First-principles data

harmonic transition-state theory on r2SCAN+rVV10//rev-vdW-DF2 predicts that the reaction Ru(dmpd)2* → Ru(CH3C(CH)CHC(CH2)CH3)(dmpd)* + H* on Ru(0001) precovered with 10.1 H per nm² (1.59 nm² cell, dmpd: 2,4-dimethylpentadienyl) (remark: the same calculation in rev-vdW-DF2 missed its lab check on clean surfaces' barriers; the search may have missed a lower arrangement of the layer; may be too fast, as any rise to the separated fragments isn't counted) has a log10 of the forward rate constant in s⁻¹ (200 °C) of 10.6, a log10 of the forward rate constant in s⁻¹ (300 °C) of 11.1 and a log10 of the forward rate constant in s⁻¹ (400 °C) of 11.5.

r2SCAN ΔSCF on r2SCAN+rVV10 geometries gives a surface Ti atom (bonded to 5 N, and to Cl of the adsorbate; level with the adsorbate-free surface's top heavy atom; one of 3 alike) beside intact adsorbed GaCl3 on pristine TiN(100) (0.86 nm⁻² coverage) (remark: its lab check passed, but had no case like this; partly dissociated, with a bond stretched by over 18%; its calibration, in a metal, may not carry over; at best metastable, as a reacted form is lower) a core-level Ti 2p3/2 binding energy (from the Fermi level, calibrated to one measured line) of 455.02 eV.

PBE0-D3(BJ)//ωB97X-D3(BJ) gives the gas-phase dissociative ionization e⁻ + AsH(NEtMe)2 → As(NEtMe)2 + H⁺ + 2 e⁻ (remark: not checked against measurements) a thermochemical threshold energy at 0 K of 16.40 eV.

r2SCAN predicts that C on O's site next to F on O's site in HfO2 in Pca21 (charge +1, at a 3-fold site of O, C1 symmetry) (remark: the structure may be metastable in r2SCAN) has a bond length C-O (at the defect, 96-site cell, one k-point) of 1.626 Å, a mean distance from F to 2 Hf neighbours (for the defect's F, 96-site cell, one k-point) of 2.174 Å and a net spin moment of 0 μB.

LAK on r2SCAN geometries predicts that a Ga atom (bonded to 4 O; 3.47 Å from the defect) at interstitial H (charge -1; as a hydroxyl; nearest metals Ga at 2.5 Å, Ga at 2.8 Å, Ga at 2.8 Å, Ga at 2.8 Å and Zn at 3.2 Å) in amorphous GaZnO_x (Ga/Zn = 5/1) (remark: such values missed their lab check; a learned potential made the glass; metals trap two of the electrons) has a quadrupole coupling C_Q of ⁷¹Ga of 24.5 MHz.

HSE06 on r2SCAN+rVV10 geometries predicts that non-polar orthorhombic (Pbcn) HfO2 with uncompensated vacancies on 3.12% of the O sites (clamped to the polar phase's (111) plane at +2% biaxial strain, in its own lowest orientation, Hf32O62 cell) (remark: not checked against measurements) has an energy relative to the polar Pca21 film of 29.9 meV per formula unit.

r2SCAN ΔSCF on r2SCAN+rVV10 geometries predicts that a C atom (in C2H5; bonded to 2 H and C, and to Si of the surface) of reacted AlEt3 (split into C4H10AlF (with F from the slab, on F) and C2H5 (on Si)) on (2×1)-reconstructed Si(100) surface with each dimer atom capped by one F (0.85 nm⁻² coverage) (remark: its lab check passed, but had no case like this; other products may be lower) has a core-level C 1s binding energy (from the vacuum level of the adsorbate-free surface, calibrated to one measured line) of 289.90 eV.

LAK with a full core hole on r2SCAN geometries predicts that an O atom (neighbours Zn at 1.95 Å (which has 5 O), Zn at 1.98 Å (4 O), Zn at 1.99 Å (4 O), Zn at 2.02 Å (4 O)) in amorphous Ga-Zn oxide (Ga:Zn = 1:5) (defect-free, quenched sample 3, 1 eV broadening, energy scale calibrated to ZnO's measured peak) (remark: not checked against measurements; a learned potential made the glass) has a peak cross-section of the O K-edge absorption (1st of 5 peaks) of 0.83 Mb, a peak cross-section of the O K-edge absorption (2nd of 5 peaks) of 0.90 Mb, a peak cross-section of the O K-edge absorption (3rd of 5 peaks) of 0.68 Mb, a peak cross-section of the O K-edge absorption (4th of 5 peaks) of 0.61 Mb and a peak cross-section of the O K-edge absorption (5th of 5 peaks) of 0.41 Mb.

harmonic transition-state theory on r2SCAN+rVV10//rev-vdW-DF2 predicts that the reaction CCO* → CO* + C* on Mo(321) precovered with 18.9 O per nm² (1.11 nm² cell) (remark: the same calculation in rev-vdW-DF2 missed its lab check on clean surfaces' barriers; the surface itself rearranges; the layer rearranges into a lower form than its reference; an adsorbed state may be short-lived; the layer has a lower arrangement that the search missed; counts from the reactant's rearranged layer; may include a further rebuilding of the surface) has a log10 of the forward rate constant in s⁻¹ (200 °C) of -5.5, a log10 of the forward rate constant in s⁻¹ (300 °C) of -2.1 and a log10 of the forward rate constant in s⁻¹ (400 °C) of 0.2.

HSE06//r2SCAN+rVV10 predicts that a rearranged form of fluorinated wurtzite ZnO(10-10), with F, after replacing 0.7 O per nm² by 2 F each (1.34 nm² cell) has a shift of the vacuum level from the unmodified surface (against the potential deep in the slab) of 0.01 eV.

HSE06 predicts that Se incorporated on the O sublattice in baddeleyite (ZrO2) (O site, CN = 4 (Zr), d_avg = 2.21 Å, M = 1 μB (q = +5), 0 μB (q = +4)) (remark: it has rearranged away from the named sites; one charge is never the lowest (negative U); an unsure charge correction; such values missed their lab check) has a relaxation energy (charge +5, from the geometry of charge +4) of 0.81 eV, a Huang Rhys factor (charge +5, from the geometry of charge +4) of 21, an effective phonon energy (charge +5, along the +5/+4 configuration coordinate) of 30 meV, a relaxation energy (charge +4, from the geometry of charge +5) of 0.93 eV, a Huang Rhys factor (charge +4, from the geometry of charge +5) of 23 and an effective phonon energy (charge +4, along the +5/+4 configuration coordinate) of 33 meV.

DD-PBE0 on HSE06 geometries gives Hg incorporated on the Ge sublattice in argutite (GeO2) (charge 0, spin 1, about D2h symmetry, nucleus: Ge with 6 O at 1.87 to 1.89 Å, 3.47 Å from the atom with the most spin, mean of 4 alike) a quadrupole coupling eQVzz/h of ⁷³Ge of 14.0 MHz and a net spin on the atom (in its Voronoi cell) of -0.001 electrons.

r2SCAN+rVV10 with HSE06 band edges gives P incorporated on the Te sublattice in ordered Mg0.75Cd0.25Te in P-43m (ordered compound, μi set to the pure elements) (remark: not checked against measurements) a formation energy with Fermi level in mid gap of 1.43 eV and a most stable charge with Fermi level in mid gap of -1 e.

HISS gives the F dopant at the O site of amorphous In-Ga-O with cation ratio In:Ga = 1:1 (per-site values, averaged) (remark: a learned potential made the glass; not checked against measurements; a lower hop is often missed; one hop doesn't show how mobile it is) a lowest single-hop barrier (charge +1, F moves to another place) of 1.34 eV.

r2SCAN predicts that solute Cd atoms in Nb in Im-3m (remark: this method missed its lab check on differences between solutes) has an equilibrium activation energy of diffusion by vacancies, from its most stable site of 3.27 eV.

optB86b-vdW on r2SCAN geometries predicts that vacancy-mediated Na diffusion in NbC in Fm-3m (occupying the Nb lattice site, associated with a missing Nb atom) (remark: not checked against measurements) has a solute-vacancy binding energy (positive if they attract) of -0.13 eV.